First-principles data

Compound  Space group  Case  Functional  Remark  Result
Al5Co8InMn2  P2/m  -  SevenNet-0 (machine-learned potential)  -  volume 12.0 Å³/atom
Co2FePt  -  slab cut parallel to the (100) plane, thickness ~7 Å, Cu replacing the outermost Fe atoms  hybrid DFT (HSE06)  -  net magnetic moment 1.54 μB/atom
BaLiP  P63/mmc  -  DFT (PBEsol)  -  theoretical smallest direct gap 0.913 eV
H2Sr2Te  C2/m  -  DD-RSH-CAM  -  theoretical band gap 2.70 eV
Al2CS(110)  I-42d  7.1 Å thick  DFT (PBEsol)  -  theoretical band gap 1.48 eV
Ti6Ni7Al16  Fm-3m  Co substituting for Ni (site 1 of 2), 1 in 7  OFR2  doubtful: it includes the strain energy of another functional's geometry  substitution energy 0.02 eV
CaIn2Pd4Y  P-6m2  -  SOGGA  -  density of states within about 0.4 eV of the Fermi level 0.510 states/eV per atom
Sr3Au2Sn  P4/mmm  -  DFT (PBEsol)  -  volume 28.1 Å³/atom
dittmarite-type CoH2KO5P  -  Ge-for-P substitution, 1 of 4 replaced  hybrid DFT (HSE06)  doubtful: the run may have ended in a false, metastable or unconverged electronic or spin state  theoretical widest gap near the Fermi level 2.503 eV; theoretical gap between filled and empty levels 0.108 eV; largest spin moment on one atom 2.942 μB
AlAsGa4P4  I-4m2  -  r²SCAN+D3(BJ)  -  hole mass (harmonic mean over directions) 0.253 m_e
YZnZr  Cmcm  Sc-for-Zr substitution, 1 of 12 replaced  DFT (PBEsol)  -  density of states within about 0.4 eV of the Fermi level 0.853 states/eV per atom
L12 AlPt3  -  Be-for-Al substitution, 1 of 8 replaced  r²SCAN-L  -  density of states within about 0.4 eV of the Fermi level 0.651 states/eV per atom